DFT results

Task: estimate the vdW-DF-cx result for B substituting for C in K2NaAg3C6N6 (P-31m) (1 in 12).
Answer: total spin moment ms of the cell 1 μ_B and maximum spin magnetic moment on a single atom 0.223 μ_B